[GGA-PBEsol] CaSnBi2O8 (space group Cmmm) (remark: without LO-TO splitting): highest zone-center phonon = 661 cm-1